{"compound": "bare In0.5Ga0.5As(110) following chlorine adsorption, 12.3 × 10¹⁴ cm⁻² Cl added", "system": "removal of one surface atom as InCl(g), 1.46 nm² surface cell", "method": "rev-vdW-DF2//r2SCAN+rVV10", "remark": "not checked against measurements; a rebuilt layer, which a real surface needn't reach; an upper bound; the alloy is an ordered stand-in", "energy of removal at the most favourable site found, using surface ligands where any are needed [eV]": 1.61}
{"compound": "partially F-substituted Ge(111):H (one H per top Ge atom, 7.2 H nm⁻² exchanged for F)", "system": "removal of one surface atom as GeF4(g), 1.25 nm² surface cell", "method": "r2SCAN+rVV10", "remark": "not checked against measurements; an upper bound", "energy of removal at the most favourable site found, using surface ligands where any are needed [eV]": 4.15}